Formula	Space group	Functional	Energy relative to hcp [meV/atom]
Xe	Fm$\bar{3}$m, cubic	SCAN+rVV10	-0.52